Computed values

At the hybrid DFT (HSE06) level, Pd3Ni13 (P-6m2) shows a magnetic moment of 0.80 Bohr magnetons per atom.
At the DFT (r2SCAN) level, Mn2CuGa (P4/mmm) shows a magnetic moment of 1.87 Bohr magnetons per atom.
According to r²SCAN+rVV10, Ti2ZrMoS8 (P2/m) (ε_[100] = -2.25%, uniaxial) has a magnetic moment of 0.14 Bohr magnetons per atom.
According to hybrid DFT (HSE06), LaVO3 (Imma) (constrained to the LaCrO3 lattice) has a magnetic moment of 0.00 Bohr magnetons per atom.
At the DFT (PBEsol) level, Sr2Rh2Fe (Immm) (remark: not the ground state) shows a magnetic moment of 0.66 Bohr magnetons per atom.
At the HSE12s level, Cr2PdTe6 (P-31m) (+1% uniaxial strain along [11-20]) shows a magnetic moment of 0.58 Bohr magnetons per atom.
According to DFT (r2SCAN), MnPdPt2Ni2 (P2/m) has a magnetic moment of 0.00 Bohr magnetons per atom.
According to DFT (r2SCAN), VCr5RhNi (P1) (constrained to the Ta5VRhNi lattice) (remark: doubtful) has a magnetic moment of 0.99 Bohr magnetons per atom.
According to DFT (PBEsol), FeNi4PdSb (P4/mmm) has a magnetic moment of 0.00 Bohr magnetons per atom.
At the TPSS level, TaFe4Zn (F-43m) shows a magnetic moment of 1.02 Bohr magnetons per atom.
According to DFT (r2SCAN), Ni3Pd3AgBi (Amm2) (FM) has a magnetic moment of 0.19 Bohr magnetons per atom.
According to HISS, Mo6MnFeAl4C4 (Cm) (ε_[010] = +0.8%, uniaxial) has a magnetic moment of 0.28 Bohr magnetons per atom.
At the r²SCAN+rVV10 level, LiMnBiO (Pmma) shows a magnetic moment of 0.00 Bohr magnetons per atom.
According to MN15-L, Na3Ag3Zn2NiO6 (P31m) has a magnetic moment of 0.19 Bohr magnetons per atom.
At the DFT (PBEsol) level, cubic Laves phase ZrFe2 (-1% (001) biaxial strain) shows a magnetic moment of 0.95 Bohr magnetons per atom. Measurements on unstrained ZrFe2 (MgCu2 type, Fd-3m) find a saturation moment per atom of 1.03 μB.
At the DFT (PBEsol) level, MnIr3 (I4/mmm) (spins up-up-down) shows a magnetic moment of 0.14 Bohr magnetons per atom.